## Sb8Te7S5, 2D form
GGA-PBE results
enthalpy of mixing from the two-dimensional end members Sb2Te3 and Sb2S3 of the same structure type: 28.51 meV per atom